Q: What does DFT-PBEsol give for fcc Cu Σ9 (114)[1-10] symmetrical tilt grain boundary with Ru impurity (1.08 nm² per solute atom) (remark: the same calculation in r2SCAN missed its lab check)?
A: The segregation energy at the preferred site with respect to the substitutional position in bulk Cu (negative = exothermic) is -0.22 eV.